First-principles data

1. amorphous SiO2 with 4.1 OH per nm², carrying the product of Ru(chd)(CO)3 → Ru(chd)(CO)2* + CO, reaction Ru(chd)(CO)2* + H2 → Ru(chd)(CO)2(H2) (which leaves the surface), 1.45 nm² cell, gas at 10 Pa: transition-state theory on ωB97M-V//r2SCAN+rVV10 (remark: not checked against measurements; a higher saddle may lie on the way; one patch of a glass that a learned potential made; the precursor's own reaction is doubtful; the slab has a lower form) Arrhenius activation energy of the reaction from the adsorbed state (250 °C) 0.22 eV, log10 of the rate constant of the reaction from the adsorbed state in s⁻¹ (250 °C) 9.5, log10 of the reverse rate constant in s⁻¹ (250 °C) 9.3, log10 of the reaction probability per collision (250 °C) -3.0